| Compound | Space group | Case | Theory | Remark | Result |
|---|---|---|---|---|---|
| orthorhombic Ti-Nb compound TiNb5 | #65 | P = 10 GPa | PBEsol | - | density of states within about 0.2 eV of the Fermi level 1.468 states/eV per atom |
| tetragonal Al5P4As | #119 | uniaxial strain ε = -1.2% along [100] | PBEsol | - | lowest optical phonon at the zone centre (negative if imaginary) 82.58 cm⁻¹; mean lattice thermal conductivity at 300 K 39.70 W/(m K); lattice thermal conductivity across the c axis at 300 K 46.49 W/(m K); mean lattice thermal conductivity at 300 K with a single isotope of each element 39.70 W/(m K) |
| tetragonal LiMgBN2 | #119 | - | SevenNet-0 (machine-learned potential) | - | formation energy -0.99 eV/atom |
| half-Heusler HfRhBi | - | in the HfRhSb lattice | r2SCAN | doubtful | static dielectric constant 22.1 |